[DFT (r2SCAN)] La3BiO3 in C2/m: bulk modulus = 83 GPa
[DFT (r2SCAN)] Al2Ir2MnCrTi2 in P-4m2: bulk modulus = 202 GPa
[DFT (r2SCAN)] NiCu3 in P63/mmc: bulk modulus = 179 GPa
[r2SCAN+U] FeMnYO5 in Pbam: bulk modulus = 183 GPa
[DFT (r2SCAN)] La2Pt4In5 in Fmmm: bulk modulus = 104 GPa
[r2SCAN+rVV10] Y3Sr2Te6 in C2/m: bulk modulus = 39 GPa
[DFT (r2SCAN)] CoFe2V in P4/mmm: bulk modulus = 160 GPa
[DFT (r2SCAN)] ZrTi2Sb3 in Pmc21: bulk modulus = 88 GPa
[DFT (r2SCAN)] breithauptite (NiSb): bulk modulus = 125 GPa
[DFT (r2SCAN)] TiBa2O4 in I4/mmm: bulk modulus = 114 GPa
[DFT (r2SCAN)] Al3Cu2IrHf3 in P-62m: bulk modulus = 153 GPa
[DFT (r2SCAN)] PuPa3Cs2O12 in R-3m: bulk modulus = 70 GPa
[DFT (r2SCAN)] Zr3SrN4 in P63/mmc: bulk modulus = 204 GPa
[DFT (r2SCAN)] Hf6MnAl2 in P-62m: bulk modulus = 105 GPa
[DFT (r2SCAN)] Ru12La11C18 in I-43m: bulk modulus = 147 GPa
[DFT (r2SCAN)] YZr in Pbcm: bulk modulus = 54 GPa